Computed values

Compound  System  Theory  Remark  Result
parallel two-layer GaSe with the top layer sliding from BccB to CaaC over an AbbA bottom layer  under a normal load of 4 GPa, stacking sequence read from the bottom, uppercase = anion  optB86b-vdW  not checked against measurements; sensitive to the choice of valence shells  potential energy barrier for sliding one layer over the other 49.75 meV per unit cell; sliding energy barrier per unit area 4.035 meV Å⁻²; maximum interlayer shear stress 925 MPa
bilayer α-In2Se3-type In2S3 with neither fourfold side at the interface, sliding from AbBcA BaCcB to AbBcA CbAaC stacking  +4% in-plane biaxial strain, sites labeled bottom to top, uppercase for anions and lowercase for cations  optB86b-vdW  not checked against measurements; this method probably binds layers somewhat too strongly; a change to the β form may be easier than sliding  potential energy barrier for sliding one layer over the other 31.14 meV per unit cell; sliding energy barrier per unit area 2.206 meV Å⁻²